crystal & space group & theory & Debye temperature from elastic constants [K] & measured \\
\hline
In$_{3}$AsSb$_{2}$ & P3m1 & DFT (PBEsol) & 204.3 & - \\
KInH2 & Cmcm & MACE-MPA-0 (machine-learned potential) & 202.9 & - \\
Mg2AuN & R-3m, rhombohedral & DFT (PBEsol) & 303.9 & - \\
VMn$_{2}$ & I4/mmm & hybrid DFT (HSE06) & 656.0 & - \\
Sr$_{2}$HfS$_{4}$ & I4/mmm & DFT (PBEsol) & 300.9 & - \\
ZrNbCN & P4/mmm & DFT (r2SCAN) & 714.7 & - \\
Lu$_{2}$ZrRh & P4/mmm & DFT (PBEsol) & 223.0 & - \\
AlP & Cmc21 & PET-OMAD-S (machine-learned potential) & 502.5 & AlP (F-43m): Debye temperature = 687 K (300 K) \\
Zn4Se3Te & R3m & DFT (PBEsol) & 258.5 & - \\
Au$_{2}$In & I4/mmm & DFT (PBEsol) & 142.9 & - \\
ordered In$_{0.25}$Ga$_{0.25}$Al$_{0.5}$Sb & P$\bar{4}$m2 & DFT (LDA) & 258.9 & - \\
Ba2MgS2I2 & I4/mmm & DFT (PBEsol) & 214.3 & - \\